crystal  symmetry  system  theory  remark  equilibrium activation energy of diffusion by Ir vacancies, from its most stable site (Ir-rich) [eV]  equilibrium activation energy of diffusion by Ir vacancies, from its most stable site (O-rich) [eV]
IrO2 (iridium oxide)  P42/mnm, No. 136  Ti in solid solution, chemical potentials bounded by the elemental phases or spontaneous vacancy formation, competing compounds not considered  r2SCAN  this method missed its lab check; this route is in doubt  8.61  5.75